First-principles data

According to DFT-r2SCAN, Be_Ga-Al_Ga in α-gallium nitride (charge 0, Cs symmetry) has a mean separation of the defect's beryllium atom from 3 neighbouring nitrogen atoms of 1.723 Å, a mean separation of the defect's aluminum atom from 4 neighbouring nitrogen atoms of 1.888 Å and a net μ_spin of 1 Bohr magnetons.

At the HSE06 at r²SCAN's lattice level, Be on Al's site next to a vacancy of N in wurtzite AlN [P63mc] (charge 0, Cs symmetry) shows a mean separation of the defect's beryllium atom from 3 neighbouring nitrogen atoms of 1.715 Å.